Computed values

[hybrid DFT (HSE06)] CuGa3Se5 in C222, #21: calculated direct band gap = 0.70 eV, bandgap calculated with spin–orbit coupling (SOC) = 0.61 eV; vs observed: CuGa3Se5 (phase not stated): band gap = 1.82 eV
[hybrid DFT (HSE06)] orthorhombic magnesium germanium nitride in Pna2_1, #33: E_form = -0.63 eV per atom
[DFT (r2SCAN)] Al3NiSi2Sm3 in P-62m, #189: average volume per atom = 19.7 Å3/atom
[hybrid DFT (HSE06)] MnO24P5Sn4 in P1, #1: calculated energy band gap = 1.69 eV